Simulation summary

* Ag23SnTcSb7O32 (space group C2): DFT-r2SCAN maximum local moment m_max 1.10 μB, μ_0M_s 0.01 T
* tetragonal Hf₅N₈NbSc₂ (space group P4/mmm): DFT-r2SCAN average volume per atom 11 Å³/atom